Calculated properties

With TASK on r²SCAN+rVV10 geometries, we obtain for 2H-MoTe2 (P63/mmc) substitutionally doped with rhenium to 2.6×10²⁰ cm⁻³ (2% of the molybdenum sites) (bulk, neutral dopants in a periodic supercell, pristine r2SCAN+rVV10 lattice constants, C2v site symmetry, SOC neglected) (remark: not checked against measurements; another form is close in energy, and other methods may prefer it) a Re contribution to the conduction band minimum of 2.4 % and a CB edge exchange splitting (minority spin minus majority spin) of 0.003 eV.